{"compound": "trigonal SrBa2Sb2", "space_group": "P-3m1, No. 164", "method": "DFT-PBEsol", "remark": "doubtful: the gap is so narrow that the bands may be inverted", "m_e* [m0]": 0.33}
{"compound": "La2PdZnO6", "space_group": "R-3", "method": "DFT-PBEsol", "m_e* [m0]": 1.81}
{"compound": "rhombohedral AlZnPS", "space_group": "R3m, No. 160", "method": "DFT-r2SCAN", "remark": "doubtful", "m_e* [m0]": 0.37}
{"compound": "rhombohedral BiInS2", "space_group": "R-3m, No. 166", "method": "DFT-HSE06", "remark": "doubtful: the gap is so narrow that the bands may be inverted", "m_e* [m0]": 0.11}
{"compound": "monoclinic SnSi5P8", "space_group": "Pm, No. 6", "method": "DFT-r2SCAN", "remark": "doubtful: the gap is so narrow that the bands may be inverted", "m_e* [m0]": 0.35}
{"compound": "tetragonal KRbSe", "space_group": "P4/nmm, No. 129", "method": "DFT-r2SCAN", "m_e* [m0]": 0.30}
{"compound": "monoclinic K6H4IBr", "space_group": "C2/m, No. 12", "method": "DFT-PBEsol", "remark": "doubtful", "m_e* [m0]": 0.58}
{"compound": "orthorhombic Hg3S2Se", "space_group": "Imm2, No. 44", "method": "HISS", "m_e* [m0]": 0.05}
{"compound": "tetragonal ZnMg4S5", "space_group": "I-4m2, No. 119", "method": "DFT-r2SCAN", "m_e* [m0]": 0.27}
{"compound": "tetragonal Ge3Si", "space_group": "P-4m2, No. 115", "system": "pressurized to 4 GPa", "method": "LAK", "remark": "doubtful", "m_e* [m0]": 0.26}
{"compound": "rhombohedral PbIn2SrCl6", "space_group": "R3, No. 146", "method": "vdW-DF", "m_e* [m0]": 1.28}
{"compound": "monoclinic AuAgBaSiSe4", "space_group": "C2, No. 5", "method": "DFT-PBEsol", "m_e* [m0]": 0.23}
{"compound": "monoclinic Tl3Ca3Se2SCl3", "space_group": "Cm, No. 8", "method": "r²SCAN+rVV10", "remark": "doubtful", "m_e* [m0]": 1.16}
{"compound": "trigonal Al3As2Sb", "space_group": "P3m1, No. 156", "method": "WC", "remark": "doubtful", "m_e* [m0]": 0.10}
{"compound": "cubic SnIrTiLi", "space_group": "F-43m, No. 216", "method": "DFT-r2SCAN", "m_e* [m0]": 0.88}
{"compound": "cubic GaAuZr", "space_group": "F-43m, No. 216", "method": "r²SCAN-L", "m_e* [m0]": 0.43}